DFT results

crystal; symmetry; system; functional; remark; volume per atom [A^3/atom]
Mg4Cd2S3Se3; P3m1; -; DFT (PBEsol); -; 25.0
Ta2Ti2S5Se3; P3m1; at 3 GPa; rev-vdW-DF2; -; 18.8
PbMgYTaO6; F-43m; -; rMS-RPBEl; -; 12.7
SnAlSc6; P4/mmm; -; DFT (r2SCAN); -; 22.3
GaAlHgNi3; Pmmm; -1% biaxial strain in the (001) plane; DFT (PBEsol); -; 12.8
Cd4Ni3; R-3m; -; DFT (r2SCAN); -; 18.0
Al4Co5; I4/mmm; -4.5% biaxial strain in the (001) plane; MEAM (force field); -; 11.9
Rh2RuAl4; R3m; -; DFT (r2SCAN); -; 14.4
Rh3ScZr2; Immm; -; DFT (r2SCAN); -; 17.6
Ge2STe; R3m; +1.5% biaxial strain in the (0001) plane; DFT (PBEsol); -; 22.7
Hf2TaP3; Immm; at 3 GPa; DFT (PBEsol); -; 16.5
SnV7; I4/mmm; -; DFT (r2SCAN); -; 14.2
Cr2IrSbO8; Cmmm; +1.5% uniaxial strain along [001]; DFT (r2SCAN); doubtful; 10.6
Ag2AuCu5; Amm2; at 5 GPa; EAM (force field); -; 13.6
Ni2AgCu5; C2/m; +2% uniaxial strain along [001]; EAM (force field); -; 12.5
Co7Ni; Fm-3m; -; DFT (PBEsol); -; 10.4
MnNi2In3; P4/mmm; -; DFT (r2SCAN); -; 16.1
ZnFe2RuC; P4/mmm; +2.4% uniaxial strain along [001]; mBEEF; -; 11.7
Cu2BaSi; Pmmn; -; MACE-MPA-0 (machine-learned potential); -; 22.0
MnMg6As2; P-62m; +0.75% uniaxial strain along [0001]; PET-OMat-S (machine-learned potential); -; 19.7
In3Al2PSb4; C2; +1.5% biaxial strain in the (001) plane; DFT (PBEsol); -; 30.4
Pb2CGe; R3m; +0.75% uniaxial strain along [0001]; PET-OMat-S (machine-learned potential); -; 26.2
Zn6STe5; P3m1; -1.5% biaxial strain in the (10-10) plane; DFT (PBEsol); -; 26.0
BiInSe2; P4/mmm; -; DFT (LDA); -; 26.0